Computed values

[r2SCAN+SOC] beta-niobium oxynitride, p-type transport: maximum PF/τ at 300 K = 13 ×10¹⁰ W/(m K² s), maximum PF/τ at 600 K = 41 ×10¹⁰ W/(m K² s), maximum PF/τ at 900 K = 58 ×10¹⁰ W/(m K² s)